SrCaSi (Pnma) | an optimally tuned hybrid (PBE-based, with a spin-orbit correction) | offset of the lowest direct gap above the band gap, calculated with the optimally tuned hybrid: 0.02 eV
Ni3MnO4 (I4/mmm, No. 139), gap: HSE06, wavelength: 589, thickness: 500 | r2SCAN+U with independent particles and HSE06's gap, where absorption reaches 1 per μm (remark: by direct transitions alone, 0.56 eV above the indirect gap) | E(α = 1 μm⁻¹): 3.41 eV
Rb2TiCl4 (C2/c, No. 15) | r2SCAN+U | calculated smallest direct band-gap energy Eg,dir: 2.12 eV | calculated band gap including spin-orbit coupling: 2.10 eV
Ba15BiCu8W8O48 (Pm, No. 6) | r2SCAN+U | calculated Eg: 0.00 eV
CuZn2Ta2N5 (Cmc21) | r²SCAN | enthalpy of formation: -0.67 eV atom⁻¹
CsTa2W7Si18C2N34 (Amm2, No. 38) | r²SCAN | calculated density: 5.36 g/cm³ | E_compound − E_competing phases: 59 meV atom⁻¹ | cohesive energy: 6.28 eV atom⁻¹ | density of states at the Fermi energy: 0.11 per eV per atom
NiAs (Cmcm, No. 63) | r²SCAN | calculated density: 7.14 g/cm³ | cohesive energy: 3.94 eV atom⁻¹ | density of states at the Fermi energy: 0.447 per eV per atom [experimental value: NiAs (P63/mmc): density 7.78 g/cm³]
Y5Bi2InS12 (C2/c, No. 15) | an optimally tuned hybrid with spin-orbit coupling | calculated Eg: 2.39 eV
Ba2Sc2O5 (P4/mmm, No. 123) | PBEsol | shear elastic modulus: 48 GPa | elastic modulus: 127 GPa
Sc2NiAs (Pmmn, No. 59) | r²SCAN | total magnetic moment per atom: 0.00 μB per atom
Li3Ta8Os3Ir5Sn5Ge3 (Pmm2), (001) surface | r²SCAN (remark: may be polar) | γ_surf: 2.51 J/m^2
BaTaO3 (Pm-3m, No. 221), (221) slab | r²SCAN | γ_surf: 1.32 J/m^2
Ti4SnO10 (P-1) | r²SCAN | B0: 196 GPa
KHf2N3 (P63/mmc, No. 194) | HSE06 | calculated smallest direct band-gap energy Eg,dir: 3.55 eV | calculated band gap including spin-orbit coupling: 2.71 eV
CeNiIn2 (Cmcm, No. 63), (021) slab | r²SCAN (remark: on (021), C next to In, H to Ce and In) | r²SCAN co-adsorption energy of adjacent CH4 fragments: 0.35 eV
ScNbN2 (P63/mmc, No. 194), (20-21) slab | PBEsol | γ_surf: 2.61 J/m^2
Mg4As2Te (R-3m) | r²SCAN | calculated density: 3.26 g/cm³ | E_compound − E_competing phases: 167 meV atom⁻¹ | cohesive energy: 2.82 eV atom⁻¹
Cs3K(SO4)Te (P21/m, No. 11) | HSE06 | calculated smallest direct band-gap energy Eg,dir: 3.35 eV | calculated density: 3.84 g/cm³ | E_compound − E_competing phases: 15 meV atom⁻¹
Ca4MgSe5 (I4/m, No. 87) | r2SCAN+rVV10 | shear elastic modulus: 38 GPa | elastic modulus: 92 GPa
La4Ga6BrF (R3m, No. 160) | r2SCAN+rVV10 | volume per atom: 24.1 Å³ per atom
CoNi (R-3m, No. 166) | r²SCAN | B0: 222 GPa
Ni4Zn3Ge (Im-3m, No. 229), (110) slab, without spin polarization | r²SCAN | γ_surf: 1.43 J/m^2
Ba4SrH4(CN2)3 (Pba2) | r²SCAN | calculated density: 4.10 g/cm³ | E_compound − E_competing phases: 24 meV atom⁻¹ | cohesive energy: 4.76 eV atom⁻¹
phenacite-type Li2MoO4 | derived from the study of a defect (r2SCAN, against HSE06's band edges), and from the study of self-trapping (r2SCAN, with the carrier's self-interaction removed) | energy change on substituting a proton for a hole: -1.61 eV